Calculated properties

| Compound | Case | Theory | Remark | Shortest Si–Ni bond [Å] | Maximum bond distance r_max(Si–Ni) [Å] | Bond distance R(Si–Si) [Å] | Si–Al bond length to the adsorbate [Å] |
|---|---|---|---|---|---|---|---|
| pristine NiSi(010) in the Pnma setting with b as the smallest lattice parameter | surface Si atom (bonded to 4 Ni and Si, and to Al of the adsorbate; 0.1 Å above the adsorbate-free surface's top heavy atom) beside intact adsorbed AlHMe2, areal coverage of 0.89 per square nanometer | r2SCAN+rVV10 | the thin slab distorts; the surface is metastable, as it has a lower form; partly dissociated, with a bond stretched by over 18%; at best metastable, as a reacted form is lower | 2.27 | 2.45 | 2.47 | 2.49 |